According to r²SCAN, OH-containing Ge_3≡Ge dangling-bond site near the GeO2/Ge(001) interface (1.4 Å on the germanium side of interface no. 2) (remark: one site in one model; the site was built around H, so may be tight; a lower structure may be missing; the passivant also bonds to other atoms; its depth differs with its charge; not checked against measurements) has an energy released on binding a free OH radical (positive if bound), charge 0 throughout of 3.35 eV, an OH dissociation energy to the free OH radical, Fermi level at the valence-band edge of germanium of 3.27 eV, a binding energy relative to an isolated OH radical (positive if bound), EF at the middle of the Ge gap of 3.14 eV and a ΔEb (positive if bound) vs. free •OH, EF = Ec of Ge of 3.01 eV.

According to HISS, a Ge dangling bond (backed by two Si and one Ge) with added OH near the interface of SiO2 on relaxed Si0.5Ge0.5(001) (1.4 Å deep in Si0.5Ge0.5, measured from interface 1) (remark: one site in one model; the site was built around H, so may be tight; a lower structure may be missing; its depth differs with its charge; not checked against measurements) has an energy released on binding a free OH radical (positive if bound), charge 0 throughout of 3.49 eV, an Eb (positive = bound) vs. free OH radical, EF = E_VBM of Si0.5Ge0.5 of 3.36 eV, an energy to remove the bound OH as a free radical, with EF at mid-gap of Si0.5Ge0.5 of 3.49 eV and a binding energy (positive if bound) relative to a free OH radical, Fermi level at the CBM of Si0.5Ge0.5 of 3.21 eV.